[mBJ] Y2GaAlO6 (space group R3, no. 146), Hf incorporated on the Y sublattice (site 1 of 2), 1 in 8: calculated width of the largest electronic gap close to E_F = 4.102 eV, calculated electronic gap between occupied and empty levels = 2.108 eV
[MS2] Ta (space group Im-3m), (110) surface, 9.3 Å film (remark: doubtful: it includes the strain energy of another functional's geometry): surface energy γ = 2.7 J/m2; vs measured: Ta (Im-3m): mean surface energy 2.5 J/m² (at the melting point)
[PBE+D3(BJ)] MnSnH3 (space group Cmcm, no. 63), ultrathin sheet, 2 layers (remark: doubtful): vertical distance between the top and bottom atoms = 12.60 Å, average interlayer spacing = 7.087 Å
[hybrid DFT (HSE06)] PbSnO2 (space group P4mm, no. 99), ultrathin sheet, 3 layers: calculated energy band gap = 0.3 eV
[vdW-DF-C09] hcp yttrium (10-11) surface (space group P63/mmc, no. 194), 5.4 Å film: surface energy γ = 1.3 J/m2
[DFT (PBE)] Ga4Al2Sb3As3 (space group Cm), (010) surface, 18.8 Å film (remark: doubtful: it includes the strain energy of another functional's geometry): surface energy γ = 0.5 J/m2
[DFT (PBEsol)] Zn2PI (11-20) surface (space group P3m1, no. 156), 4.0 Å film: E_vac − E_VBM = 5.9 eV
[DFT (PBE)] HfZr2N3 (space group P-3m1, no. 164), Na incorporated on the Hf sublattice, 12.5% Na: electronic density of states near the Fermi level (within about 0.4 eV) = 0.298 states/eV per atom
[DFT (PBEsol)] Hf4SnGeSi2O16 (space group P-4m2): CBM effective mass = 0.68 m_e
[PBE+D3(BJ)] PbZnSe2 (space group R3m, no. 160): lattice parameter along the a axis = 4.054 Å, unit cell dimension c = 23.71 Å, density = 6.357 g/cc, avg. NN distance r_NN = 2.592 Å, average interlayer spacing = 7.902 Å
[DFT (r2SCAN)] Al3Ga5N8 (space group I-4m2, no. 119): E_mix (ref. GaN and AlN, both F-43m) = 1.544 meV atom⁻¹
[PET-OMAD-S+D3(BJ) (machine-learned potential)] Ga5P2As3 (space group Imm2): mean atomic volume = 21 Å³/atom
[PBEsol+D3] rhombohedral lanthanum gallate (11-20) surface, 5.5 Å film: E_vac − E_CBM = 2.9 eV
[DFT (PBE)] InAl3As2Sb2 (space group Pmm2): ΔH_f = -0.2 eV per atom
[DFT (LDA)] Ti2CN (space group R-3m), neutral C vacancy, 28-atom cell, from the pure elements: E_form = 0.8 eV
[DFT (PBEsol)] Hf2ZrPtS8, ultrathin sheet: E_vac − E_CBM = 5.4 eV